Calculated properties

AlCl adsorbed on Al-terminated D023-ZrAl3(110) was studied in r²SCAN+rVV10//rev-vdW-DF2 (remark: the same calculation in rev-vdW-DF2 missed its lab check; some starts fell apart, so it may be short-lived), where its binding energy to the surface (negative if bound) equals -2.34 eV and its formation energy relative to Al(s), HCl(g) and H₂(g) equals -1.57 eV.
the product complex of the gas-phase ligand exchange Sb(N(CH3)2)3 + AlH3 → SbH(N(CH3)2)2 + AlH2(N(CH3)2) (singlet) was studied in ωB97X-D3(BJ), where its molar entropy at 298 K and 1 bar referenced to the isolated reactants equals -171.9 J/(mol K), its r(N–Al) for the extra bond linking the two reactants equals 1.98 Å, its Mayer bond index of the additional N–Al bond joining the two reactants equals 0.58 and its total Hirshfeld charge of the reactant 1 fragment equals 0.09 e.
Within LAK on r²SCAN geometries, an O atom (bonded to 3 Ga at 1.86 to 1.88 Å) (the lower in coupling of 2 such) in amorphous indium gallium zinc oxide with an atomic ratio of In:Ga:Zn = 1:4:1 (defect-free, quenched sample 4) (remark: such values missed their lab check; a learned potential made the glass) is found to have a ¹⁷O quadrupolar coupling constant C_Q of 4.51 MHz.
a free-standing (111) slab of nonpolar orthorhombic (Pbcn) ZrO₂ with 5 cation layers (indexed on a 5.0 × 5.6 × 5.2 Å cell, with 1 HF taken up on each face per 48 Å² cell) was studied in one-shot HSE06 on r²SCAN+rVV10 orbitals and geometries (remark: not checked against measurements; the Pbcn crystal isn't quite a minimum; the bare film is only metastable; it may have no barrier to the lower form; sensitive to the arrangement of H; only metastable), where its Δ(E_vac − E_VBM) relative to the bare film (bulk VBM, mean of the two faces) equals 0.05 eV.
Within ωB97X-D3(BJ), the product complex of the gas-phase abstraction WH2Cp2 + F → WHCp2 + HF (doublet) is found to have a molar entropy at 298 K and 1 bar referenced to the isolated reactants of -96.1 J/(mol K), a total Hirshfeld charge of the reactant 1 fragment of 0.26 e and a spin density summed over the first reactant's atoms of 1.00.
Within HSE06//r²SCAN+rVV10, α-quartz SiO₂(0001), F coverage 9.7 nm⁻², following replacement of 0.7 O nm⁻² with 2 F per replaced O (1.44 nm² cell) is found to have a vacuum-referenced VBM of the slab's upper half of -10.52 eV and a vacuum-referenced CBM projected on the upper half of the slab of -1.88 eV.
The La_Al-Oᵢ associate in corundum (Al₂O₃) (charge +1, spin 1/2, about C1 symmetry, nucleus: La with 11 O at 2.12 to 3.04 Å, part of the defect, 2.56 Å from the atom with the most spin) was studied in DD-PBE0 on HSE06 geometries, where its ∫(ρ↑ − ρ↓) dV over the atom's Voronoi cell equals -0.004 electrons.
Within r²SCAN ΔSCF, the Si_Sb-V_Sb associate in GaSb (charge 0, atom: Ga with 1 Si at 2.39 Å and 2 Sb at 2.64 Å, 2.4 Å from the defect) (remark: such values missed their lab check, which had only other elements; one k-point can split like atoms by about 0.3 eV; less sure, as charge may have moved towards the hole) is found to have a Ga 2p binding energy shift with respect to the pristine bulk of 0.23 eV and a core-hole screening component of the gallium 2p XPS chemical shift vs. the defect-free crystal of -0.03 eV.
Within r²SCAN+rVV10, ZrCp(NMe2)3 adsorbed on Ge(100)-(2×1), with one H on each dimer atom (coverage 0.78 per nm², intact) (remark: not checked against measurements; at best metastable, as a reacted form is lower in r2SCAN+rVV10) is found to have a ΔE_ads (negative means binding) of -0.71 eV.
a Si dangling bond (backed by one Ge, one O and one Si) with B in place of the Si near the interface of SiO2 on Si0.5Ge0.5(001) strained to Si (0.7 Å into the Si0.5Ge0.5 from interface 2) was studied in DFT-r2SCAN (remark: one site in one model; not checked against measurements), where its passivation reaction energy (negative if exothermic) exchanging atoms with α-rhombohedral B and Si (Fermi level at mid-gap of Si0.5Ge0.5) equals -0.47 eV.
HfSi grown by thermal ALD on Si-terminated HfSi(210) (indexed with b < c < a) from Hf(N(CH₃)₂)4 and SiH₃N(CH₃)₂ in sequence (doses: 10 Pa for 2 s then 100 Pa for 10 s, with 5 s purges) was studied in a mean-field microkinetic model on optB88-vdW//rev-vdW-DF2 (worse than guessing on published processes) (remark: this model missed its lab check; growth from the precursor alone may be false; the model has no sink for the precursor's carbon, so any that stays limits growth; saturation is unsure, as dense layers rebuild the surface; no growth of HfSi, with solid C favoured; that may be false, as this functional puts deposition too far uphill; the precursor alone deposits more if its residues can form a compound), where its net growth per cycle (GPC) of Hf at 400 °C equals 0.00 atoms/nm² and its net growth per cycle (GPC) of Si at 400 °C equals 0.00 atoms/nm².
An As atom (bonded to 1 H at 1.53 Å, 1 Al at 2.47 Å and 2 Ga at 2.47 Å; bonded to the added H; 4.7 Å into the Al0.25Ga0.75As from the interface) at interstitial H (charge +1; 5.6 Å into the Al0.25Ga0.75As from the interface) in a stack of Al₀.₂₅Ga₀.₇₅As coherently grown on (001)-oriented GaAs was studied in HSE06 ΔSCF (remark: atoms' shifts narrowly missed their lab check; one small model of the interface; the alloy is an ordered stand-in; includes this model's interface dipole), where its As 3d binding energy shift referenced to the average in the interior of defect-free GaAs equals 0.93 eV.
Within r²SCAN+rVV10//rev-vdW-DF2, the reaction MoO₂Br₂* + Si* → MoO₂Br* + SiBr* on Si-terminated tetragonal MoSi₂(112) precovered with 16.9 Si per nm² (1.24 nm² cell) (remark: the same calculation in rev-vdW-DF2 missed its lab check on clean surfaces' barriers; the layer has a lower arrangement that the search missed; the surface itself rearranges; the clean surface was searched harder than the layer) is found to have a transition-state destabilisation relative to the clean surface, both energies referenced to the gas (positive = less stable) of 0.46 eV.
The Se PKA in WSe₂ (2H polytype, bonded to 3 W, 150-atom cell at 0 K, at r2SCAN+rVV10's lattice, kicked about 3° off [0001], 47° from pointing at a bonded neighbour, on a line that passes 0.2 Å from the Se atom 3.3 Å ahead) was studied in r²SCAN molecular dynamics (remark: not checked against measurements; from the kinematics of one head-on collision with a free atom), where its threshold Xe ion energy for any lasting displacement damage equals 43.7 eV and its electron beam energy threshold for any lasting displacement damage equals 819 keV.
The reaction N-H* + Al(NMe2)3 → N-Al(NMe2)2* + HNMe2 (first ligand exchange) on β-Si₃N₄(0001) surface with 6.0 NH₂/nm² and 6.0 NH/nm² (1.50 nm² cell) was studied in transition-state theory on r²SCAN+rVV10 (remark: this method missed its lab check on barriers; the products lie above the transition state), where its base-10 logarithm of the forward reaction rate constant (s⁻¹) from the adsorbed complex at 100 °C equals 5.6, its base-10 logarithm of the forward reaction rate constant (s⁻¹) from the adsorbed complex at 200 °C equals 7.0, its base-10 logarithm of the forward reaction rate constant (s⁻¹) from the adsorbed complex at 300 °C equals 7.9 and its base-10 logarithm of the forward reaction rate constant (s⁻¹) from the adsorbed complex at 400 °C equals 8.6.
Within r²SCAN+rVV10//rev-vdW-DF2, the reaction Ir(C2H4)2(Cp)* + H* → Ir(C2H4)2* + CpH* on Ir(100) (remark: the same calculation in rev-vdW-DF2 missed its lab check; only an estimate, as no saddle converged) is found to have an energy barrier measured from the isolated adsorbed reactants of 0.38 eV.
Within PBEsol on HSE06 geometries, the N_O-N_O associate in cubic Y₂O₃ (charge +3, spin 1/2, about C1 symmetry, nucleus: O with 4 Y at 2.15 to 2.39 Å, 4.01 Å from the atom with the most spin) is found to have a ¹⁷O hyperfine coupling (A_xx + A_yy + A_zz)/3 of -0.42 MHz, an anisotropic part b of the ¹⁷O hyperfine interaction (A∥ = a_iso + 2b) of -1.92 MHz, a ¹⁷O quadrupole coupling constant of -1.33 MHz and a ∫(ρ↑ − ρ↓) dV over the atom's Voronoi cell of 0.015 electrons.
An N atom (in C9H24N3Zr; bonded to 2 C and Zr; N-C 1.45 Å, N-Zr 2.03 Å; one of 2 alike) of the adsorbed product of the step O-H* + Zr(NEtMe)4 → O-Zr(NEtMe)3* + HNEtMe on amorphous Ta2O5 with 4.7 OH per nm² (coverage 0.79 per nm²) was studied in PBEsol ΔSCF on r²SCAN+rVV10 geometries (remark: its lab check passed, but had no case like this; one small patch, and a learned potential made the glass; the surface is metastable, as it has a lower form; the product may have lower forms), where its N 1s BE (vs. E_vac of the adsorbate-free surface, one-point calibration to experiment) equals 402.49 eV.
Within RPBE on rescaled r²SCAN geometries, an isolated [110] nanowire with a diameter of 1.84 nm, made of cubic TiN (space group Fm-3m) (84 atoms per repeat, as Ti42N42) is found to have a density of states at the Fermi level of 0.394 states/(eV atom).
A Zn atom (in C2H5Zn; bonded to C, and to 3 Ru of the surface) of reacted ZnEt2 (split into C2H5Zn (on Ru) and C2H5 (on Ru)) on Ru(0001), with a quarter layer of O in hcp hollows (2×2) (coverage 0.57 per nm²) was studied in r²SCAN+rVV10 (remark: other products may be lower), where its bonded Zn–C distance equals 1.95 Å, its length of the shortest bond from zinc to surface ruthenium equals 2.62 Å, its Zn-Ru bond length to surface (max) equals 2.69 Å and its z coordinate relative to the highest non-hydrogen atom of the slab without adsorbate equals 1.0 Å.
H loss from adsorbed Si₂H₆ to give SiH₃SiH₂* and H* on the Ni/Si termination of NiSi(111) after preadsorption of 6.9 Cl atoms nm⁻² (1.16 nm² cell) was studied in harmonic transition-state theory on r²SCAN+rVV10//rev-vdW-DF2 (remark: the same calculation in rev-vdW-DF2 missed its lab check on clean surfaces' barriers; the surface itself rearranges), where its 200 °C forward rate constant, log10(k/s⁻¹) equals 13.0, its 300 °C forward rate constant, log10(k/s⁻¹) equals 12.8 and its 400 °C forward rate constant, log10(k/s⁻¹) equals 12.7.
C_i at the Σ5 (210)[001] STGB in fcc Cu (one C atom per 0.14 nm² of boundary, pulled along its normal at 0 K with the lateral lattice held, 30-site bicrystal 3.6 Å across at its narrowest with boundaries 12 Å apart) was studied in DFT-PBEsol (remark: not checked against measurements; usually a few % past an instability), where its maximum normal stress in a first-principles tensile test equals 23.0 GPa.
Within LAK ΔSCF on r²SCAN geometries, an In atom (neighbours O at 2.04, 2.08, 2.18, 2.22 and 2.28 Å; nearest metal Zn at 3.14 Å; 2.27 Å from the defect) at an O vacancy (charge +2; the missing O was bonded to 4 In; nearest metals In at 2.3 Å, In at 2.4 Å, In at 2.5 Å, In at 2.6 Å and Ga at 3.5 Å) in amorphous indium gallium zinc oxide with an atomic ratio of In:Ga:Zn = 3:1:2 (remark: not checked against measurements; a learned potential made the glass; without the cell's charged background, about 0.2 eV higher per unit of positive charge) is found to have an In 3d core-level binding energy shift relative to the In average in the defect-free film of 0.59 eV.
an O vacancy with added NH near the interface of amorphous HfO2 on amorphous SiO2 (0.3 Å into the amorphous HfO2 from interface 1) was studied in HISS (remark: one site in one model; includes a wider rearrangement of the stack; the same calculation in HSE06 missed its lab check), where its 0/-2 CTL referenced to the VBM of amorphous HfO₂ equals 5.33 eV.